Task: estimate the M06-SX result for 1T-silicon ditelluride (-1.2% isotropic strain within the (0001) plane) (remark: doubtful).
Answer: density of states N(E) averaged over approximately E_F ± 0.2 eV 0.264 states/eV per atom and avg. Fermi velocity v_F 7.501 10⁵ m/s

Task: estimate the r2SCAN meta-GGA result for Mg₃Au₄Sn (Im3̄m).
Answer: density of states N(E) averaged over approximately E_F ± 0.2 eV 0.283 states/eV per atom

Q: What does DFT-LDA give for BaCaZn₂Sn₂ (P3̄m1)?
A: The density of states N(E) averaged over approximately E_F ± 0.2 eV is 0.210 states/eV per atom.

Q: What does r2SCAN+SOC give for HfPd2In (Fm-3m)?
A: The density of states N(E) averaged over approximately E_F ± 0.2 eV is 0.548 states/eV per atom.

Task: estimate the DFT (PBEsol) result for Pd₂Cu₃ (C2/m).
Answer: density of states N(E) averaged over approximately E_F ± 0.2 eV 0.338 states/eV per atom, VRH shear modulus G 54.90 GPa, modulus of elasticity (Hill average) 149.7 GPa, Drude ħω_p (rms average over x, y and z) 5.659 eV, direction-averaged ρλ 11.38 10⁻¹⁶ Ω m² and Voigt-Reuss-Hill Poisson ratio ν_VRH 0.363

Q: What does WC give for Ti2GaP (R-3m)?
A: The density of states N(E) averaged over approximately E_F ± 0.2 eV is 0.623 states/eV per atom and the avg. Fermi velocity v_F is 2.360 10⁵ m/s.

Q: What does PBEsol+SOC give for LaSc₂In (P4/mmm) (at the lattice parameters of LaY₂In)?
A: The density of states N(E) averaged over approximately E_F ± 0.2 eV is 1.140 states/eV per atom.

Task: estimate the DFT-LDA result for SrPd₂SiAs (I4mm).
Answer: density of states N(E) averaged over approximately E_F ± 0.2 eV 0.467 states/eV per atom

Task: estimate the rev-vdW-DF2 result for Pt2Te (P63/mmc).
Answer: density of states N(E) averaged over approximately E_F ± 0.2 eV 0.532 states/eV per atom

Task: estimate the DFT (PBEsol) result for Ru₅Ge (P2/m) (ε = +2% along [010], all other strain components zero) (remark: doubtful: it relaxed to a cell whose proportions differ from the given one's by over 8%).
Answer: density of states N(E) averaged over approximately E_F ± 0.2 eV 1.080 states/eV per atom, strain-induced change in total energy 6.802 meV per atom and tension-positive uniaxial stress 7.865 GPa

Q: What does WC give for NbMn₄Cd (F4̄3m)?
A: The density of states N(E) averaged over approximately E_F ± 0.2 eV is 1.178 states/eV per atom, the DOS spin polarization near E_F is 2.26 % and the maximum site-projected spin moment is 2.244 μB.

Q: What does WC give for VTiSiC3 (P3m1) (+3.6% shear strain between [11-20] and [1-100])?
A: The density of states N(E) averaged over approximately E_F ± 0.2 eV is 0.432 states/eV per atom, the strain-induced change in total energy is 4.651 meV per atom and the shear stress is 3.598 GPa.

Task: estimate the WC result for NiPtAs₂ (P3̄m1).
Answer: density of states N(E) averaged over approximately E_F ± 0.2 eV 0.556 states/eV per atom and avg. Fermi velocity v_F 5.802 10⁵ m/s

Q: What does DFT (PBEsol) give for TaTiSi (P6̄2m) (at the lattice parameters of ZrTiSi)?
A: The density of states N(E) averaged over approximately E_F ± 0.2 eV is 0.918 states/eV per atom.

Task: estimate the HSE06 hybrid DFT result for Co2GaGe (Fm-3m) (+4.5% biaxial strain in the (001) plane).
Answer: density of states N(E) averaged over approximately E_F ± 0.2 eV 0.281 states/eV per atom, DOS spin polarization near E_F -29.36 %, maximum site-projected spin moment 1.152 μB, strain-induced change in total energy 36.99 meV per atom and mean biaxial stress (tension positive) 10.14 GPa

Task: estimate the HISS result for VPd₃ (Pm3̄m) (+1.5% [111] uniaxial strain) (remark: not the ground state).
Answer: density of states N(E) averaged over approximately E_F ± 0.2 eV 0.457 states/eV per atom, DOS spin polarization near E_F -54.59 % and maximum site-projected spin moment 2.587 μB

Task: estimate the optPBE-vdW result for 1T-palladium diselenide (at 4 gigapascals).
Answer: density of states N(E) averaged over approximately E_F ± 0.2 eV 0.428 states/eV per atom and avg. Fermi velocity v_F 5.689 10⁵ m/s

Task: estimate the HSE06 hybrid DFT result for Ca₂Au₃ (P3̄m1).
Answer: density of states N(E) averaged over approximately E_F ± 0.2 eV 0.304 states/eV per atom, single-crystal elastic constant C11 49.74 GPa, single-crystal elastic constant C12 42.55 GPa, single-crystal elastic constant C13 28.25 GPa, single-crystal elastic constant C33 87.82 GPa and single-crystal elastic constant C44 1.49 GPa

Task: estimate the LAK result for NbPd2 (Immm) (-3% biaxial strain in the (100) plane, other dimensions held).
Answer: density of states N(E) averaged over approximately E_F ± 0.2 eV 0.537 states/eV per atom and avg. Fermi velocity v_F 5.886 10⁵ m/s

Task: estimate the rVV10 result for TiGaSi (Cmcm) (+1.6% uniaxial strain along [010], other dimensions held).
Answer: density of states N(E) averaged over approximately E_F ± 0.2 eV 0.537 states/eV per atom

Q: What does HSE06 hybrid DFT give for MgCdPd₃Si (R3m)?
A: The density of states N(E) averaged over approximately E_F ± 0.2 eV is 0.143 states/eV per atom, the VRH shear modulus G is 51.48 GPa, the modulus of elasticity (Hill average) is 136.4 GPa, the single-crystal elastic constant C11 is 201.4 GPa, the single-crystal elastic constant C12 is 89.01 GPa and the single-crystal elastic constant C13 is 85.46 GPa.

Task: estimate the DFT (PBEsol) result for DyRh2PtB (P4/mmm).
Answer: density of states N(E) averaged over approximately E_F ± 0.2 eV 1.620 states/eV per atom, DOS spin polarization near E_F -90.66 % and maximum site-projected spin moment 4.831 μB

Task: estimate the SCAN+rVV10 result for NbPt (Amm2).
Answer: density of states N(E) averaged over approximately E_F ± 0.2 eV 0.819 states/eV per atom

Task: estimate the OFR2 result for Y₂PdTe (R3m).
Answer: density of states N(E) averaged over approximately E_F ± 0.2 eV 0.399 states/eV per atom and avg. Fermi velocity v_F 3.173 10⁵ m/s